Computed values

AsGaN₄Y₂ (space group Pm, #6) | PBEsol | calculated density: 5.195 g/cm^3 | average nearest-neighbour interatomic distance: 1.999 Å | lattice parameter along the a axis: 4.960 Å | lattice parameter b: 3.549 Å | cell length c: 6.873 Å | ∠(a, c) of the conventional cell: 90.08 degrees